Simulation summary

Compound  Case  Functional  Remark  Segregation energy from substitutional solution in bulk rhodium (negative when the solute is bound) [eV]
Pt at the Σ3 (112)[1-10] symmetric tilt grain boundary in fcc Rh  substituting for Rh 3.6 Å from the boundary plane, one solute atom per 0.71 nm²  r2SCAN  this method missed its lab check  0.00